## perovskite CaTiO3 with 3 Ti replaced by Sn in a supercell of 8 formula units, one SQS supercell relaxed to zero stress, P1 symmetry, pseudocubic a ≤ b ≤ c
LDA results
remark: the same calculation in PBEsol on the r2SCAN+rVV10 structure missed its lab check
ε∞ along a: 5.34
clamped-ion permittivity along the b axis: 5.35
optical permittivity ε∞ along c: 5.24

## free pair of neutral carbon and nickel atoms, lowest-lying state found, central collision (b = 0), energy in the centre-of-mass frame
scalar-relativistic ωB97M-V results
remark: not checked against measurements
r_min(E = 1 eV): 1.234 angstrom
r_min(E = 3 eV): 1.177 angstrom
r_min(E = 10 eV): 1.054 angstrom
r_min(E = 30 eV): 0.888 angstrom
r_min(E = 100 eV): 0.691 angstrom
r_min(E = 300 eV): 0.524 angstrom

## wz-AlN with a cation-site Lu concentration of 8.33%, (0001) film, +2% biaxial strain, Al44Lu4N48 SQS cell, homogeneous polarization switching via the h-BN-like structure
r²SCAN+rVV10 results
VTS per cation: 19.62 Å³
c/a ratio at the transition state: 1.358
calculated E_gap (at the transition state): 3.35 eV

## titanium disilicide (space group Fddd), Nb-for-Ti substitution, a < b < c
PBEsol results
remark: not checked against measurements
E_f − E_f,min for Nb sites, Ti-rich limit bounded by zero native defect formation energy: 0.00 eV
E_f − E_f,min for Nb sites, Si-rich limit bounded by zero native defect formation energy: 0.00 eV
relative formation energy of Nb (most stable site = 0) at chemical potentials midway between the two limits: 0.00 eV

## an adlayer of Al(CH3) on Al-terminated RuAl(100), 1.07 nm² cell
optB88-vdW//rev-vdW-DF2 results
remark: not checked against measurements
E_f per adsorbate at 0.9 nm⁻² (average, referenced to Al(s), CH4(g) and H2(g)): 1.00 eV
E_f per adsorbate at 4.7 nm⁻² (average, referenced to Al(s), CH4(g) and H2(g)): 0.17 eV
E_f per adsorbate at 6.5 nm⁻² (average, referenced to Al(s), CH4(g) and H2(g)): 0.17 eV
E_f per adsorbate at 8.4 nm⁻² (average, referenced to Al(s), CH4(g) and H2(g)): 0.31 eV
E_f per adsorbate at 9.3 nm⁻² (average, referenced to Al(s), CH4(g) and H2(g)): 0.41 eV

## acetone adsorbed on TiN(111), with a full layer of NH in the places of the next N, molecular adsorbate, areal density 1.08 nm⁻²
vdW-DF2 results
remark: not checked against measurements; an idealized termination
binding energy to the surface (negative if bound): -0.38 eV

## a-In–Ga–Zn–O with cation ratio In:Ga:Zn = 5:1:6, In atom (bonded to 5 O; to 6 O without the defect; 2.27 Å from the defect) at an O vacancy holding one H (charge +1; as H on metal; the missing O was bonded to 4 In; nearest metals In at 1.9 Å, In at 2.3 Å, In at 2.3 Å, In at 2.4 Å and In at 3.8 Å)
LAK on r²SCAN geometries results
remark: such values missed their lab check, which had only other elements; a learned potential made the glass
¹¹⁵In NMR quadrupolar coupling parameter C_Q: 178 MHz

## reaction of adsorbed MoO2Cl2 with adsorbed H to give adsorbed MoO2Cl and adsorbed HCl on Mo(321) pre-covered with 10.8 H atoms per nm², supercell area of 1.11 nm²
harmonic transition-state theory on r²SCAN+rVV10//rev-vdW-DF2 results
remark: the same calculation in rev-vdW-DF2 missed its lab check on clean surfaces' barriers; a pose with a barely broken bond is lower; an adsorbed state may be short-lived; it may split as it lands; the layer rearranges into a higher form than its reference, and a lower one may exist; only an estimate, as no saddle converged; may be too fast, as any rise to the separated fragments isn't counted
log10 of the forward rate constant in s⁻¹ at 200 °C, per site at unit coverages: -8.6
log10 of the forward rate constant in s⁻¹ at 300 °C, per site at unit coverages: -4.6
log10 of the forward rate constant in s⁻¹ at 400 °C, per site at unit coverages: -1.8

## HfO2 in the tetragonal P42/nmc structure with Y replacing 6.25% of the cations, charge-balanced by vacancies on 1.56% of the O sites, in-plane lattice fixed to the polar phase's (001) plane at -2% biaxial strain, most stable orientation of this phase, one Hf30Y2O63 special quasirandom structure
r²SCAN+rVV10 results
average volume per cation: 32.41 Å³
in-plane film stress, averaged over the two in-plane directions (tensile > 0): -7.6 GPa

## clean anatase TiO2(101) surface, reaction Hf(NMe2)3* → Hf(NMe2)2* + NMe2* (further dissociation; following Hf(NMe2)4 → Hf(NMe2)3* + NMe2*; the grafted Hf is bonded to three O of the surface), 1.16 nm² supercell
r²SCAN+rVV10 results
remark: not checked against measurements
activation barrier: 2.54 eV
activation energy for the back reaction: 1.01 eV
Ea,overall (largest energy increase from any state to a later one): 2.54 eV

## otherwise H-covered Si(001)-2×1, reaction SiH3* → SiH* + H2(g) (elimination from an adsorbed fragment; the group's H leaves with one of its own H atoms) at the two atoms of one dimer (Ge-SiH3 and Ge-H), 2.36 nm² cell
r²SCAN+rVV10 results
ZPE correction to the barrier: -0.11 eV

## gaseous SnMe3(CH2SiMe3), name: trimethyl(trimethylsilylmethyl)tin
binary-encounter-Bethe (BEB) theory on Hartree-Fock orbitals with an ωB97M-V threshold results
remark: not checked against measurements
Maxwellian EII rate coefficient at kT_e = 2 eV: 6.1e-16 m³/s
Maxwellian EII rate coefficient at kT_e = 3 eV: 5.2e-15 m³/s
Maxwellian EII rate coefficient at kT_e = 5 eV: 3.5e-14 m³/s
Maxwellian EII rate coefficient at kT_e = 10 eV: 1.9e-13 m³/s

## bare W(110), C atom (bonded to 3 H and C) of intact adsorbed BuOH, coverage 0.88 per nm²
r²SCAN ΔSCF on r²SCAN+rVV10 geometries results
remark: its lab check passed, but had no case like this; the hole is probably overscreened in this small cell
binding energy of the C 1s photoemission line (zero at the Fermi level, calibrated using one measured line): 284.78 eV

## the gas-phase oxidative addition RhCp + NH3 → RhH(NH2)Cp
transition-state theory with Eckart tunneling on ωB97M-V//ωB97X-D3(BJ) results
remark: this method missed its lab check on rates; needs a change of spin, so may be far slower; may be far slower at low pressure
log10 of the high-pressure-limit rate constant (cm³ molecule⁻¹ s⁻¹) for the triplet pathway at 100 °C: -16.5
log10 of the high-pressure-limit rate constant (cm³ molecule⁻¹ s⁻¹) for the triplet pathway at 200 °C: -15.7
log10 of the high-pressure-limit rate constant (cm³ molecule⁻¹ s⁻¹) for the triplet pathway at 300 °C: -15.1
log10 of the high-pressure-limit rate constant (cm³ molecule⁻¹ s⁻¹) for the triplet pathway at 400 °C: -14.6

## wurtzite AlN (space group P63mc), Ge on Al's site next to interstitial H, in its lowest form at each charge
DD-r²SCAN results
remark: the pair may not be bound; not checked against measurements
defect relaxation volume in charge state -2 at EF = E_VBM: 13.6 Å³
defect relaxation volume in charge state -2 at EF = E_CBM: -0.4 Å³
change in formation energy per unit tensile biaxial strain in the (001) plane for charge state -2 with the Fermi level at the valence band maximum: -343 meV/%
dE_f/dε for uniaxial stress ∥ [100] (ε > 0 in tension, q = -2, EF = E_VBM, min. over orientations): -128 meV/%
maximum strain derivative of the defect formation energy over orientations, uniaxial tension along [100], charge state -2, Fermi level at the VBM: -110 meV/%

## gas-phase reaction Hf(NMe2)3(OSiH3) → Hf(NMe2)2(OSiH3) + NMe2
a collision-limit estimate on PBE0-D3(BJ) results
remark: not checked against measurements
log10 k∞ (s⁻¹), upper bound, 200 °C: -21.0
log10 k∞ (s⁻¹), upper bound, 300 °C: -13.8
log10 k∞ (s⁻¹), upper bound, 400 °C: -8.7

## a-HfO2 functionalized with OH at 6.7 groups/nm², I atom (bonded to Hf of the surface; accepting an H bond from O) of reacted HI (split into I (on Hf) and H (on O)), θ = 0.84 nm⁻²
r²SCAN ΔSCF on r²SCAN+rVV10 geometries results
remark: not checked against measurements; one small patch, and a learned potential made the glass; other products may be lower
I 3d5/2 core-level shift (CLS) from the line of I bound to H in gas-phase HI: -4.67 eV
initial-state component of the I 3d5/2 binding energy shift with respect to I bound to H in gaseous HI: -2.53 eV
core-hole screening part of the I 3d5/2 CLS relative to I bonded to H in an isolated HI molecule: -2.14 eV

## antimonselite (diantimony triselenide), Er-for-Sb substitution, substitutional on Wyckoff site 4c, surrounded by 6 selenium atoms at a mean 2.95 Å, atoms taken from and returned to the pure elements
HSE06 results
remark: the guest's 4f shell is frozen; not checked against measurements
defect formation enthalpy with the Fermi energy at midgap: -4.30 eV
lowest-formation-energy charge state at midgap: 0.00 e
defect formation energy of the +2 charge state for EF at the valence band edge: -4.93 eV
defect formation energy of the 0 charge state for EF at the valence band edge: -4.30 eV
defect formation energy of the -2 charge state for EF at the valence band edge: -1.59 eV

## interstitial O at the coincidence interface of tetragonal MoSi2(110) with Ti-terminated TiN(111), one solute atom per 0.71 nm², matched at 4:9 surface cells, rotated by 0.1°, TiN strained by 0.9% and 0.6%
RPBE results
remark: not checked against measurements; an idealized interface, with no sites tried inside the TiN
most negative segregation energy from an interstitial site in bulk MoSi2 (negative if segregation is favoured): -3.52 eV

## gas-phase dissociation WF5(NEtMe) → WF5 + NEtMe
r²SCAN-D4//ωB97X-D3(BJ) results
remark: not checked against measurements
bond dissociation energy D_0: 3.25 eV

## Ir (space group Fm-3m), free-standing 2.31 nm thick (100) film, 12 atomic layers, 300 K, current along [001]
PBEsol + non-self-consistent spin-orbit coupling on rescaled r²SCAN geometries results
remark: not checked against measurements
width-normalized ballistic conductance: 47.0 G₀/nm
ballistic electrical conductance divided by cross-section area: 1.58 ×10¹⁵ S/m²
(G_bal/A)/(G_bal/A)_bulk: 0.813
conductivity relative to bulk at the same constant relaxation time: 0.621

## F-covered NiAl(110) at a coverage of 13.0 F atoms/nm², starting from the clean surface, 0.92 nm² supercell
r²SCAN+rVV10 results
remark: a rebuilt layer, which a real surface needn't reach
Q_Bader (mean) of added F bound to 2 Al: -0.93 e
d_F-Al (avg.), added F bound to 2 Al: 1.848 angstrom

## elementary step *Hf(NH)Cl3 → *Hf(HCl)NCl2 on the Hf/N-terminated (100) surface of HfN
harmonic transition-state theory on r²SCAN+rVV10//rev-vdW-DF2 results
remark: the same calculation in rev-vdW-DF2 missed its lab check on barriers; the program warned about an electronic state; probably too high; no saddle, and the path may rise further
log10 k_fwd (s⁻¹) at 200 °C: -21.2
log10 k_fwd (s⁻¹) at 300 °C: -15.0
log10 k_fwd (s⁻¹) at 400 °C: -10.7

## an isolated pair of neutral C and Pb atoms, lowest electronic state found, relative to the separate atoms
scalar-relativistic MP2 results
remark: not checked against measurements; lacks spin-orbit coupling, which matters here
E_int at R = 0.8 Å: 158.4 eV
E_int at R = 0.9 Å: 96.97 eV
E_int at R = 1 Å: 59.97 eV
E_int at R = 1.1 Å: 36.81 eV
E_int at R = 1.2 Å: 21.96 eV
E_int at R = 1.3 Å: 12.37 eV